{"formula": "Li2Tl2STe3", "sg": "C2", "xc": "MACE-MPA-0 (machine-learned potential)", "wavenumber of the lowest-lying optical phonon at the Brillouin zone centre (negative if imaginary) [cm-1]": 34.55}
{"formula": "Ba2ZrTiO6", "sg": "Fm-3m", "case": "+1.5% uniaxial strain along [111], other dimensions held", "xc": "r²SCAN", "wavenumber of the lowest-lying optical phonon at the Brillouin zone centre (negative if imaginary) [cm-1]": 70.60, "one-third of the trace of the high-frequency dielectric tensor": 5.137, "n_avg (long-wavelength limit, mean over directions)": 2.267, "optical birefringence (extraordinary minus ordinary)": 0.009}
{"formula": "cesium iodide (CsI)", "sg": "P6_3/mmc", "xc": "GGA-PBEsol", "wavenumber of the lowest-lying optical phonon at the Brillouin zone centre (negative if imaginary) [cm-1]": 18.81}
{"formula": "SrAu2SiSSe3", "sg": "P1", "case": "using the SrAg2SiSSe3 cell parameters", "xc": "GGA-PBEsol", "wavenumber of the lowest-lying optical phonon at the Brillouin zone centre (negative if imaginary) [cm-1]": 29.01}
{"formula": "SrCaN4", "sg": "C2", "xc": "HSE", "wavenumber of the lowest-lying optical phonon at the Brillouin zone centre (negative if imaginary) [cm-1]": 129.0}
{"formula": "K6Cu2IBr3", "sg": "C2", "xc": "GGA-PBEsol", "wavenumber of the lowest-lying optical phonon at the Brillouin zone centre (negative if imaginary) [cm-1]": 41.78, "one-third of the trace of the high-frequency dielectric tensor": 3.394, "n_avg (long-wavelength limit, mean over directions)": 1.842}
{"formula": "Sr2Ag2MgO2Se2", "sg": "I4/mmm", "xc": "GGA-PBEsol", "wavenumber of the lowest-lying optical phonon at the Brillouin zone centre (negative if imaginary) [cm-1]": 50.23}
{"formula": "yttrium(III) selenide (Y2Se3)", "sg": "C2/c", "xc": "r²SCAN", "wavenumber of the lowest-lying optical phonon at the Brillouin zone centre (negative if imaginary) [cm-1]": 60.35, "κl,avg (300 K) [W/m-K]": 3.373, "lattice thermal conductivity (κxx + κyy + κzz)/3 at 300 K with one isotope per element [W/m-K]": 3.422}